| Formula | Space group | Functional | Electron-phonon coupling λ |
|---|---|---|---|
| AcTc2Si2 | I4/mmm | linear response in PBEsol | 0.62 |
| Th3Be2Si3H | P-62m, #189 | linear response in PBEsol | 0.30 |